DFT results

Q: What does rev-vdW-DF2 on r2SCAN+rVV10 geometries give for one HF molecule in amorphous SiOCN with 11 at.% H (Si$_{40}$O$_{40}$N$_{18}$C$_{10}$H$_{14}$ model) (one amorphous cell, at the diffusion path's bottleneck, nearest atom 2.16 Å from its center in the gas-free matrix, minimum penetrant–matrix distance H–N 2.16 Å) (remark: not checked against measurements; the glass is a bond-switching model; for the intact gas, which may also react with the glass; the gas only turns or shifts at the saddle)?
A: The energy barrier for permeation from the gas phase to the highest saddle point on the most favourable path through the glass is 0.12 eV and the activation energy for diffusion, from the most stable site to the top of the easiest path through the glass is 0.84 eV.

Q: What does rev-vdW-DF2 give for cyclo-CH$_2$CH$_2$CH$_2$CH$_2$CH$_2$CH$_2$ adsorbed on Mo(321)?
A: The d(C_ads–Mo_surf), shortest is 2.68 Å, the d(H_ads–Mo_surf), shortest is 2.11 Å and the C–C bond length in the adsorbate is 1.53 Å.

Q: What does ωB97M-V//ωB97X-D3(BJ) give for gaseous SiMe (name: methylsilicon) (remark: not checked against measurements)?
A: The VIE is 6.89 eV, the adiabatic ionization energy is 6.79 eV, the vertical EA is 0.63 eV and the vertical electron detachment energy of the anion is 0.76 eV.

Task: estimate the HSE06-D3(BJ)//r2SCAN+rVV10 result for the reaction CH3O3S* + H* → MeSO3H at a full inhibitor layer of methanesulfonic acid (bound by MeSO3H + OH* → CH3SO3* + H2O; 3.4 per nm²) on amorphous SiO$_2$ film surface with an areal OH density of 4.1/nm² (1.45 nm² supercell) (remark: r2SCAN+rVV10 missed its lab check on layers' densities and losses; one patch of a glass that a learned potential made; the products lie above the transition state; the slab has a lower form).
Answer: reaction barrier 1.11 eV

Task: estimate the PBEsol (partly with r2SCAN force constants) + T-matrix and Boltzmann transport result for interstitial As in wurtzite AlN in P63mc (charge -1, no free-carrier scattering, 1e20 defects/cm³, averaged over directions) (remark: the same calculation in r2SCAN missed its lab check on dopants that give free carriers; the defect's scattering is probably a little low; rough, as an atom is too loosely held to be harmonic).
Answer: decrease in the lattice contribution to the thermal conductivity at 300 K 80 % and defect-induced thermal resistivity at 300 K 12 m K/kW

Q: What does DFT-HSE06 give for O on N's site in a stack of monoclinic HfO2(010) between TiN(001) electrodes with 7.5 more O per nm² (at a depth of 4.4 Å into the electrode from interface 1, bonded to 6 Ti, 9.4×10¹³ cm⁻²) (remark: one site in one model)?
A: The net atomic charge of O from Bader analysis is -1.45 e.

Q: What does rev-vdW-DF2 give for an adlayer of Me-amd on Si-terminated NiSi2(111) (1.15 nm² cell, Me-amd: N,N'-dimethylacetamidinate) (remark: not checked against measurements)?
A: The adlayer energy of formation normalized per adsorbate, 0.9 adsorbates per nm², reference gases CH$_4$, NH$_3$ and H$_2$ is 3.05 eV, the adlayer energy of formation normalized per adsorbate, 1.7 adsorbates per nm², reference gases CH$_4$, NH$_3$ and H$_2$ is 3.16 eV, the adlayer energy of formation normalized per adsorbate, 2.6 adsorbates per nm², reference gases CH$_4$, NH$_3$ and H$_2$ is 3.29 eV, the adlayer energy of formation normalized per adsorbate, 3.5 adsorbates per nm², reference gases CH$_4$, NH$_3$ and H$_2$ is 3.56 eV and the adlayer energy of formation normalized per adsorbate, 4.3 adsorbates per nm², reference gases CH$_4$, NH$_3$ and H$_2$ is 4.05 eV.

Q: What does PBEsol on HSE06 geometries give for an As dangling bond (backed by one As, one Ga and one In) (charge -1; 1.0 Å into the In0.5Ga0.5As from the interface; nearest its centre are As at 0.0 Å, Ga at 2.5 Å and As at 2.5 Å) in a stack of overlayer of Al$_2$O$_3$ on (001)-oriented In$_{0.5}$Ga$_{0.5}$As terminated by arsenic atoms (remark: atoms' shifts narrowly missed their lab check; one small model of the interface; the alloy is an ordered stand-in)?
A: The defect-induced Al 2p BE shift in the initial-state approximation (one atom, 3.5 Å from the defect center) is -0.21 eV, the defect-induced Al 2p BE shift in the initial-state approximation (one atom, 3.6 Å from the defect center) is -0.02 eV, the defect-induced As 3d BE shift in the initial-state approximation (one atom, 3.8 Å from the defect center) is -0.25 eV, the defect-induced O 1s BE shift in the initial-state approximation (one atom, 3.9 Å from the defect center) is -0.29 eV, the defect-induced O 1s BE shift in the initial-state approximation (one atom, 4.0 Å from the defect center) is -0.20 eV and the mean initial-state Al 2p core-electron binding energy shift (ΔCEBE) induced by the defect on 2 atoms lying 4.1 Å from its centre is -0.22 eV.